Calculations on In7GaP8 (F-43m) (at 300 K) with r2SCAN+rVV10 yield a median free path of the heat carriers of 480 nm, a median heat-carrier speed of 2.3 km/s and a median relaxation time of heat-carrying phonons of 180 ps.
With r2SCAN+U and HSE06, we obtain for CaNi$_{3}$C$_{4}$O$_{12}$ (R32) (remark: signs depend on the cell's orientation) a piezoelectric constant e$_{11}$ of 0.41 C m⁻² and a piezoelectric constant e$_{14}$ of -0.15 C m⁻².
With r2SCAN with spin–orbit coupling, we obtain for Cu$_{2}$Ba$_{2}$S$_{3}$ (C2/m) (remark: The undoped crystal's own electrons and holes change the coefficient by 10 μV/K or more up to 10¹⁸ per cm³ at 600 K and up to 10¹⁹ at 900 K, and the second set's often at heavier doping and lower temperature too. Those values, of which some even have their sign reversed, hang on the gap, and on giving electrons and holes the same relaxation time. r2SCAN usually makes a gap too narrow. HSE06 gives these bands a gap of 1.49 eV) a σ/τ (undoped, best-conducting axis, 600 K) of 0.012 ×10¹⁸ per Ω m s, a σ/τ (undoped, best-conducting axis, 900 K) of 0.21 ×10¹⁸ per Ω m s, an electrical conductivity divided by relaxation time (undoped, second-best conducting axis, 600 K) of 0.0098 ×10¹⁸ per Ω m s, an electrical conductivity divided by relaxation time (undoped, second-best conducting axis, 900 K) of 0.17 ×10¹⁸ per Ω m s, a smallest principal value of intrinsic σ/τ at 600 K of 0.0083 ×10¹⁸ per Ω m s and a smallest principal value of intrinsic σ/τ at 900 K of 0.13 ×10¹⁸ per Ω m s.
Calculations on WO$_{3}$ (P2$_{1}$2$_{1}$2$_{1}$) with DFT (r2SCAN) yield an electronic contribution to the dielectric constant of 5.35, an ε$_{0}$ − ε$_{∞}$ of 29.4, an index of refraction (n) of 2.31, a refractive index anisotropy (Δn) of 0.300, a sub-bandgap reflectance of 0.157 and an electronic polarisability of 7.51 Å³ per formula unit. In experiments on WO3 (P21/c), the electronic permittivity is 5 (300 K), the refractive index is 2.3 and the size of the birefringence is 0.42 (single crystal, 298 K, maximum birefringence, modified Chaulnes method).
Calculations on holes in Sn$_{2}$ZrBa$_{3}$O$_{9}$ (P$\bar{3}$m1) with HSE06 with spin–orbit coupling yield a peak thermoelectric power factor per relaxation time at room temperature of 33 ×10¹⁰ W/(m K² s), a peak thermoelectric power factor per relaxation time at 600 K of 53 ×10¹⁰ W/(m K² s) and a peak thermoelectric power factor per relaxation time at 900 K of 63 ×10¹⁰ W/(m K² s).
With DFT (r2SCAN), we obtain for Sr$_{2}$O$_{2}$F$_{2}$ (C2/m) (evaluated at temperature T = 300 K) a κ$_{L}$ ∥ a (within one 100 nm grain) of 4.0 W/mK, a lattice contribution to the thermal conductivity along b within one grain of size 100 nm of 3.6 W/mK and a κ$_{L}$ ∥ c (within one 100 nm grain) of 4.1 W/mK.
Calculations on n-type carriers in CdCu$_{2}$SiS$_{4}$ (I$\bar{4}$2m) with r2SCAN with spin–orbit coupling yield a thermoelectric power at 900 K and a carrier density of 1e+18 cm⁻³ of -452 uV/K, a thermoelectric power at 900 K and a carrier density of 1e+19 cm⁻³ of -259 uV/K and a thermoelectric power at 900 K and a carrier density of 1e+20 cm⁻³ of -108 uV/K.
With DFT (r2SCAN), we obtain for SrZnSe$_{2}$O$_{8}$ (R$\bar{3}$) a one-dimensional r.m.s. amplitude of vibration of strontium atoms at 0 K of 0.051 Å, a one-dimensional r.m.s. amplitude of vibration of zinc atoms at 0 K of 0.045 Å, a one-dimensional r.m.s. amplitude of vibration of selenium atoms at 0 K of 0.037 Å and a one-dimensional r.m.s. amplitude of vibration of oxygen atoms at 0 K of 0.063 Å.
Calculations on Sm4N2S3 (C2/m) (at 600 K) with DFT (r2SCAN) yield a lattice thermal conductivity of 3.4 W/mK, a κ$_{lat}$ without phonon-isotope scattering of 3.5 W/mK, a lattice thermal conductivity at a grain size of 100 nm of 2.5 W/mK, a lattice thermal diffusivity of 2.0 mm²/s, a volumetric heat capacity at constant volume of 1.75 MJ/(m³ K) and a heat-capacity-weighted mean anharmonic linewidth relative to frequency (%) of 2.5.
Calculations on holes in Pt$_{2}$BaP$_{3}$ (P2$_{1}$/c) with HSE06 with spin–orbit coupling yield a thermoelectric power at 900 K and a carrier density of 1e+18 cm⁻³ of 56 uV/K, a thermoelectric power at 900 K and a carrier density of 1e+19 cm⁻³ of 202 uV/K, a thermoelectric power at 900 K and a carrier density of 1e+20 cm⁻³ of 272 uV/K and a thermoelectric power at 900 K and a carrier density of 1e+21 cm⁻³ of 115 uV/K.
Calculations on Hf$_{3}$Sc$_{2}$N$_{4}$ (P$\bar{3}$m1) with DFT (r2SCAN) yield a lattice vibrational free energy at 50 K of 61 meV per atom, a lattice vibrational free energy at 100 K of 59 meV per atom, a lattice vibrational free energy at 200 K of 50 meV per atom, a lattice vibrational free energy at 298 K of 33 meV per atom, a lattice vibrational free energy at 600 K of -57 meV per atom and a lattice vibrational free energy at 1000 K of -232 meV per atom.
Calculations on IrBr3 (C2/m) with r2SCAN+rVV10 yield an Ir a-axis RMS displacement at 298 K of 0.089 Å, a u$_{rms}$(Ir) along b at 298 K of 0.090 Å, a u$_{rms}$ of Ir along c at 298 K of 0.113 Å, a Br a-axis RMS displacement at 298 K of 0.113 Å, a u$_{rms}$(Br) along b at 298 K of 0.115 Å and a u$_{rms}$ of Br along c at 298 K of 0.129 Å.
With DFT (r2SCAN), we obtain for ZnCaOS (Cmc2$_{1}$) (evaluated at temperature T = 300 K) a κ$_{L}$ ∥ a (within one 100 nm grain) of 5.3 W/mK, a lattice contribution to the thermal conductivity along b within one grain of size 100 nm of 3.2 W/mK and a κ$_{L}$ ∥ c (within one 100 nm grain) of 3.9 W/mK.
Calculations on holes in SrAl$_{2}$P$_{2}$O$_{8}$F$_{2}$ (P2$_{1}$2$_{1}$2$_{1}$) with r2SCAN with spin–orbit coupling (remark: The holes are so heavy that they may hop rather than move in bands, which the calculation assumes) yield a thermoelectric power at room temperature and a carrier density of 1e+18 cm⁻³ of 742 uV/K, a thermoelectric power at room temperature and a carrier density of 1e+19 cm⁻³ of 544 uV/K, a thermoelectric power at room temperature and a carrier density of 1e+20 cm⁻³ of 346 uV/K and a thermoelectric power at room temperature and a carrier density of 1e+21 cm⁻³ of 158 uV/K.
With r2SCAN+U, we obtain for Ba2CoNbO6 (I4/mmm) (at 300 K) an a-axis lattice thermal conductivity of 4.3 W/mK, a b-direction phonon thermal conductivity k$_{ph}$ of 4.3 W/mK and a c-axis phonon thermal conductivity k$_{ph}$ of 6.7 W/mK.
Calculations on HgCd4Te5 (R3m) with r2SCAN+rVV10 and r2SCAN yield a band center of the strongest IR absorption of 141 cm-1, an intensity of the strongest infrared line of 505 km/mol, a total intensity of the IR-active modes of 1288 km/mol and a highest polar LO phonon frequency of 164 cm-1.
With r2SCAN+U, we obtain for MnIn2F6 (P-1) a one-dimensional r.m.s. amplitude of vibration of manganese atoms at 298 K of 0.103 Å, a one-dimensional r.m.s. amplitude of vibration of indium atoms at 298 K of 0.101 Å and a one-dimensional r.m.s. amplitude of vibration of fluorine atoms at 298 K of 0.122 Å.
With DFT (r2SCAN), we obtain for TiPdF$_{6}$ (R$\bar{3}$) (evaluated at temperature T = 300 K) a 50% quantile of the κ$_{L}$-weighted phonon frequency distribution of 48 cm-1 and a 90% quantile of the κ$_{L}$-weighted phonon frequency distribution of 124 cm-1.
With DFT (r2SCAN), we obtain for Pd3Cu2Ag (P4/mmm) a plasma frequency of 6.1 eV, an rms Fermi velocity of 0.67 ×10⁶ m/s, a logarithmic average phonon frequency ω$_{log}$ of 9.6 meV, an Allen–Dynes root-mean-square phonon frequency ω$_{2}$ of 14 meV, a product λ⟨ω²⟩ of electron-phonon coupling strength and mean-square phonon energy of 32 meV² and an energy below which phonons contribute 50% of the EPC constant λ of 12 meV.
With DFT (r2SCAN), we obtain for Pb$_{3}$O$_{4}$ (Pbam) a closest Pb–O contact distance of 2.16 Å.
Calculations on phase III KNO$_{3}$ with DFT (r2SCAN) (remark: without LO-TO splitting) yield an ω$_{max}$(Γ) of 1373 cm-1.
With DFT (r2SCAN), we obtain for Zr$_{9}$ScO$_{20}$ (P1) a magnetic moment per atom of 0.03 Bohr magnetons per atom.
With DFT (r2SCAN), we obtain for SnSr$_{2}$BaO$_{5}$ (Immm) a theoretical SOC-corrected minimum direct gap of 3.47 eV.
With r2SCAN+rVV10, we obtain for ZrCl$_{3}$ (C2/m) (evaluated at temperature T = 300 K) a median phonon group velocity (heat-carrying modes, κ$_{max}$ direction) of 1.9 km/s and a median lifetime of the phonons responsible for heat conduction along the easiest heat-flow direction of 9.7 ps.